Within r2SCAN+rVV10, hexafluoroacetylacetone (enol) adsorbed on hydroxylated bixbyite In2O3(111), with 3.4 bridging OH per nm² (coverage 0.56 per nm², intact) (remark: at best metastable, as a reacted form is lower in r2SCAN+rVV10) is found to have a d$_{min}$(C_ads-In_surf) of 2.46 Å, a d$_{min}$(O_ads-In_surf) of 2.32 Å, a d$_{min}$(C_ads-O_surf) of 1.42 Å, a shortest hydrogen bond donated by surface O-H groups, H···F distance of 2.11 Å, a largest Δr(C–C) upon adsorption of 0.145 Å and a largest change in C-O bond length on adsorption of 0.097 Å.